We ran PBE on the (110) surface plane of Heusler FeCo2Ge in Fm-3m (film 8.1 angstroms in thickness) and found that its magnetization M is 1.33 Bohr magnetons per atom.

We ran PBE on tetragonal Cd2TeS in P-4m2 and found that its lattice parameter a is 4.447 angstrom and its c lattice constant is 6.268 angstrom.

We ran r²SCAN on a neutral vacant Hf site in tetragonal Ti3HfCN3 in P4/mmm (32-site supercell, all Δμ = 0 relative to the elemental phases) (remark: doubtful: it includes the strain energy of another functional's geometry) and found that its E_form is 5.21 eV.

We ran PBE on the (11-20) surface of Al4PAs2Sb in R3m (6.1 Å film) and found that its average nearest-neighbor distance is 2.454 angstrom, its film thickness (nucleus to nucleus) is 5.016 angstrom and its minimum interatomic distance is 2.338 angstrom.